| crystal | case | theory | remark | result |
|---|---|---|---|---|
| amorphous Ti0.6Zn0.4O1.6 on SiGe | - | r2SCAN with hybrid band edges | a learned potential made the glass; this method failed its lab check | electron barrier 0.916 eV; hole barrier 3.134 eV |
| S in place of Ge or Si at the interface of Ge on Si(110) | 1.59×10¹⁴ per cm² | HSE06 | - | segregation energy (from the interior of Si) -0.39 eV; segregation energy (from the interior of Ge) 0.01 eV; partition energy (inside Ge less inside Si) -0.39 eV |
| Rh(111) on HfO2(001) (baddeleyite structure) | - | r2SCAN+rVV10 | this method failed a lab check: a work of adhesion's change between two substrates | work of separation 1.59 J/m²; work of adhesion (at most twice the metal's surface energy) 1.59 J/m²; contact angle 114 degrees |
| InTaO4(010) [P2/c] covered by Ga2O3(01-12) [R-3c] | - | r2SCAN+rVV10 with HSE06 band edges | - | valence offset (film less substrate) 0.78 eV; conduction offset (film less substrate) 0.06 eV |
| Ga2AsP(100) [P-4m2] [zincblende (110)] covered by InGaP2(112) [P-4m2] [zincblende (110)], fit 3 | - | HSE06 | not checked against measurements | valence offset (film less substrate) -0.15 eV; conduction offset (film less substrate) -0.12 eV |
| Pr2O2S(01-11) [P-3m1] contacted by NbRu(111) [P4/mmm] | - | r2SCAN+rVV10 with HSE06 band edges | this method failed a lab check: a barrier's change between two metals on one substrate; 4f levels left out | electron barrier 1.02 eV; hole barrier 2.85 eV |
| I4/mcm Co2B(101) on Fd-3m Si(110) | - | r2SCAN+rVV10 | - | shortest distance across 2.01 Å; interface dipole -0.46 eV |
| Ti2AlC(0001) [P63/mmc] on top of MgGeP2(110) [I-42d] | - | r2SCAN+rVV10 | this method failed a lab check: work of separation | work of separation 3.33 J/m² |
| TiSi2–AlP(110) interface | - | r2SCAN with HSE06 band edges | this method failed a lab check: a barrier's change between two contacts on one III–V crystal; this method failed a lab check: a barrier's change between two nitrides or other such compounds on Si or Ge | electron barrier 0.59 eV; hole barrier 1.67 eV |
| Pt2Te3(0001) [R-3m] on top of K2Pt(111) [Fm-3m] | - | r2SCAN+rVV10 | - | shortest distance across 3.36 Å; interface dipole 1.86 eV |
| Zr in place of Ti at the interface of C54-TiSi2(311) on Si(111) | 0.43×10¹⁴ per cm² | r2SCAN | an idealized interface; this method failed its lab check | shift of the electron barrier (doped less clean) 0.00 eV |
| monolayer GaSe on Co(10-10) | - | r2SCAN+rVV10 with HSE06 band edges | this method failed a lab check: a barrier's change between two contacts, against spectra | electron barrier 0.759 eV; hole barrier 2.229 eV |